Calculated properties

With DFT-PBE, we obtain for monoclinic tin tungsten oxide SnWO5 (space group #6) (under an applied pressure of 4 GPa) a maximum first-shell bond length around oxygen of 2.195 Å and a volume change of -4.416 %.